Computed values

| crystal | space group | theory | mean imaginary dielectric constant ε₂ due to interband transitions at wavelengths of 800 to 2500 nm |
|---|---|---|---|
| Ba$_2$Cu$_6$GaAl | R-3m | r2SCAN | 46 |